Simulation summary

crystal, space group, method, remark, result
Sr3FeN3, Cmcm, r2SCAN, "may be too low, without LO-TO splitting", phonon cut-off frequency ν_max 694 cm-1
Ni2ZrSnO6, R3, r2SCAN+U, -, phonon cut-off frequency ν_max 716 cm-1; highest zone-center longitudinal optical phonon frequency 716 cm-1; mean phonon frequency 354 cm-1; Debye characteristic temperature from the first moment of the phonon spectrum 678 K; maximum phonon gap 63 cm-1; zero-point energy 65.8 meV per atom
BaNb2F11, Ibam, r2SCAN, "has imaginary modes; may be too low, without LO-TO splitting", phonon cut-off frequency ν_max 677 cm-1
Na3TlBr6, P21/c, r2SCAN+rVV10, -, phonon cut-off frequency ν_max 213 cm-1; highest zone-center longitudinal optical phonon frequency 213 cm-1; mean phonon frequency 101 cm-1; Debye characteristic temperature from the first moment of the phonon spectrum 193 K; maximum phonon gap 0 cm-1; zero-point energy 18.7 meV per atom
ZnGaON, Pmc21, r2SCAN, -, phonon cut-off frequency ν_max 751 cm-1; highest zone-center longitudinal optical phonon frequency 751 cm-1; mean phonon frequency 363 cm-1; Debye characteristic temperature from the first moment of the phonon spectrum 696 K; maximum phonon gap 58 cm-1; zero-point energy 67.4 meV per atom
lithium cobalt arsenate, Pnma, r2SCAN+U, -, phonon cut-off frequency ν_max 899 cm-1; highest zone-center longitudinal optical phonon frequency 899 cm-1; mean phonon frequency 381 cm-1; Debye characteristic temperature from the first moment of the phonon spectrum 731 K; maximum phonon gap 198 cm-1; zero-point energy 70.9 meV per atom
MgHgO2, R-3m, r2SCAN, -, phonon cut-off frequency ν_max 754 cm-1; highest zone-center longitudinal optical phonon frequency 744 cm-1; mean phonon frequency 320 cm-1; Debye characteristic temperature from the first moment of the phonon spectrum 615 K; maximum phonon gap 130 cm-1; zero-point energy 59.6 meV per atom
SrMoF6, P312, r2SCAN+U, -, phonon cut-off frequency ν_max 647 cm-1; highest zone-center longitudinal optical phonon frequency 647 cm-1